Simulation summary

## La3O4At [P4/mmm]
SG4 results
C33: 63.11 GPa
C44: 17.14 GPa
Poisson's ratio (Hill): 0.267
longitudinal wave speed c$_L$ in a polycrystal: 3.766 km/s
transverse acoustic velocity v$_T$ in polycrystalline form: 2.123 km/s
Debye temperature derived from elastic moduli: 256.5 K

## AuK$_3$I$_2$ [I4/mmm]
DFT-LDA results
C33: 41.06 GPa
C44: 2.99 GPa
Poisson's ratio (Hill): 0.312
longitudinal wave speed c$_L$ in a polycrystal: 2.462 km/s
transverse acoustic velocity v$_T$ in polycrystalline form: 1.287 km/s
Debye temperature derived from elastic moduli: 128.0 K

## BaScMg2In2 [P-3m1]
HSE06 hybrid DFT results
C33: 64.70 GPa
C44: 23.97 GPa
Poisson's ratio (Hill): 0.214
longitudinal wave speed c$_L$ in a polycrystal: 4.123 km/s
transverse acoustic velocity v$_T$ in polycrystalline form: 2.487 km/s
Debye temperature derived from elastic moduli: 266.3 K

## HgNi$_2$Sc$_3$ [P4/mmm]
r2SCAN meta-GGA results
C33: 141.3 GPa
C44: 52.54 GPa
Poisson's ratio (Hill): 0.311
longitudinal wave speed c$_L$ in a polycrystal: 4.767 km/s
transverse acoustic velocity v$_T$ in polycrystalline form: 2.495 km/s
Debye temperature derived from elastic moduli: 320.2 K

## TlCu2InCl6 [R-3]
DFT (PBEsol) results
C33: 20.80 GPa
C44: 5.19 GPa
Poisson's ratio (Hill): 0.393
longitudinal wave speed c$_L$ in a polycrystal: 2.679 km/s
transverse acoustic velocity v$_T$ in polycrystalline form: 1.126 km/s
Debye temperature derived from elastic moduli: 126.4 K

## Al$_2$Na$_5$ [R$\bar{3}$m]
HSE06 hybrid DFT results
C33: 47.47 GPa
C44: 3.53 GPa
Poisson's ratio (Hill): 0.303
longitudinal wave speed c$_L$ in a polycrystal: 4.259 km/s
transverse acoustic velocity v$_T$ in polycrystalline form: 2.264 km/s
Debye temperature derived from elastic moduli: 251.0 K

## RhSc$_4$Mg$_3$ [P4/mmm]
DFT (PBEsol) results
C33: 52.72 GPa
C44: 52.77 GPa
largest atomic spin magnetic moment: 0.058 μ_B
Poisson's ratio (Hill): 0.329
longitudinal wave speed c$_L$ in a polycrystal: 4.967 km/s
transverse acoustic velocity v$_T$ in polycrystalline form: 2.510 km/s

## chalcopyrite CdSiSb$_2$
DFT (PBEsol) results
C33: 68.59 GPa
C44: 32.55 GPa
Poisson's ratio (Hill): 0.296
longitudinal wave speed c$_L$ in a polycrystal: 3.958 km/s
transverse acoustic velocity v$_T$ in polycrystalline form: 2.131 km/s
Debye temperature derived from elastic moduli: 228.3 K